Calculated properties

1. MnCo2Sn [Fm-3m], Ge substituting for Co, 25% Ge: PBEsol+DMFT (remark: doubtful: the cells may differ in a second way, such as a distortion that only some of them made, so their differences needn't come from the stated change) largest lasting moment of a d shell in the paramagnet 3.158 μB, largest instantaneous moment of a d shell 3.381 μB
2. intermetallic Hf₃ZrCr₂Mn₆ [No. 160]: PBEsol+DMFT largest lasting moment of a d shell in the paramagnet 0.703 μB, largest instantaneous moment of a d shell 2.139 μB, mass enhancement of the quasiparticles 1.657
3. MnNi3Se6 [R-3]: PBEsol+DMFT largest lasting moment of a d shell in the paramagnet 2.498 μB, largest instantaneous moment of a d shell 2.950 μB
4. manganese iron germanide Mn₅FeGe₃ [No. 193], Co on the Mn site (11-fold site), 1 out of 20: PBEsol+DMFT largest lasting moment of a d shell in the paramagnet 2.322 μB, largest instantaneous moment of a d shell 2.837 μB
5. intermetallic FeIr₂Rh [No. 119]: PBEsol+DMFT largest lasting moment of a d shell in the paramagnet 1.960 μB, largest instantaneous moment of a d shell 2.493 μB, mass enhancement of the quasiparticles 2.812
6. manganese aluminum boride [No. 127]: PBEsol+DMFT largest lasting moment of a d shell in the paramagnet 0.514 μB, largest instantaneous moment of a d shell 1.854 μB
7. rhombohedral lanthanum ferrite, Ca on the La site, 12.5% Ca doping: PBEsol+DMFT largest lasting moment of a d shell in the paramagnet 4.533 μB, largest instantaneous moment of a d shell 4.581 μB
8. chromium manganese sulfide CrMn₃S₆ [No. 148]: PBEsol+DMFT largest lasting moment of a d shell in the paramagnet 2.603 μB, largest instantaneous moment of a d shell 2.980 μB
9. intermetallic Ru₂CuCo₂ [No. 8]: PBEsol+DMFT largest lasting moment of a d shell in the paramagnet 0.651 μB, largest instantaneous moment of a d shell 1.602 μB, mass enhancement of the quasiparticles 1.663
10. NiHf₂AsP [No. 194]: PBEsol+DMFT largest lasting moment of a d shell in the paramagnet 0.011 μB, largest instantaneous moment of a d shell 0.965 μB, mass enhancement of the quasiparticles 1.019
11. intermetallic VNi₈ [No. 139]: PBEsol+DMFT largest lasting moment of a d shell in the paramagnet 0.175 μB, largest instantaneous moment of a d shell 1.886 μB, mass enhancement of the quasiparticles 1.777
12. tantalum molybdenum nitride Ta₂MoN₃ [No. 189], neutral Mo-site vacancy, 36 atoms/cell: PBEsol+DMFT largest lasting moment of a d shell in the paramagnet 0.226 μB, largest instantaneous moment of a d shell 1.766 μB
13. vanadium molybdenum silicide V₆MoSi [No. 200]: PBEsol+DMFT largest lasting moment of a d shell in the paramagnet 0.166 μB, largest instantaneous moment of a d shell 1.869 μB, mass enhancement of the quasiparticles 1.245
14. Cu3Au-type Pt₃Cr, (111) surface, 6.7 Å thick: PBEsol+DMFT largest lasting moment of a d shell in the paramagnet 4.087 μB, largest instantaneous moment of a d shell 4.215 μB
15. tantalum cobalt phosphide Ta₄CoP [No. 124], (101) surface, 5.7 Å thick: PBEsol+DMFT largest lasting moment of a d shell in the paramagnet 0.136 μB, largest instantaneous moment of a d shell 1.456 μB, mass enhancement of the quasiparticles 1.058
16. Mg2RuCoSb2 [C2/c], Al substituting for Co, 1 in 4: PBEsol+DMFT largest lasting moment of a d shell in the paramagnet 0.542 μB, largest instantaneous moment of a d shell 1.407 μB
17. rhodium manganese selenide RhMnSe₄ [No. 10]: PBEsol+DMFT largest lasting moment of a d shell in the paramagnet 3.167 μB, largest instantaneous moment of a d shell 3.401 μB
18. NbRh [Pmma]: PBEsol+DMFT largest lasting moment of a d shell in the paramagnet 0.179 μB, largest instantaneous moment of a d shell 1.743 μB, mass enhancement of the quasiparticles 1.154
19. Mn₂Ca₂O₂SSe [No. 1]: PBEsol+DMFT largest lasting moment of a d shell in the paramagnet 4.784 μB, largest instantaneous moment of a d shell 4.807 μB
20. hafnium vanadium tin selenide Hf₂VSnSe₈ [No. 10]: PBEsol+DMFT (remark: not the ground state) largest lasting moment of a d shell in the paramagnet 1.164 μB, largest instantaneous moment of a d shell 2.003 μB, mass enhancement of the quasiparticles 1.863
21. isoferroplatinum (Pt₃Fe), Sc on the Pt site, 8.33% Sc doping: PBEsol+DMFT (remark: not the ground state) largest lasting moment of a d shell in the paramagnet 2.838 μB, largest instantaneous moment of a d shell 2.986 μB
22. Ga₂MnS₃Te [No. 1], Zn on the Ga site (site 1 of 2), 1 out of 10: PBEsol+DMFT largest lasting moment of a d shell in the paramagnet 4.760 μB, largest instantaneous moment of a d shell 4.786 μB
23. barium titanate [No. 20], Br on the O site (site 5 of 5), 1 out of 18: PBEsol+DMFT (remark: doubtful: the result may have an error that comes from the set-up or the analysis) largest lasting moment of a d shell in the paramagnet 0.096 μB, largest instantaneous moment of a d shell 1.153 μB
24. strontium rhodium nickel antimonide Sr₂Rh₄NiSb₃ [No. 21], Ag on the Rh site (site 2 of 3), 1 out of 12: PBEsol+DMFT largest lasting moment of a d shell in the paramagnet 0.512 μB, largest instantaneous moment of a d shell 1.159 μB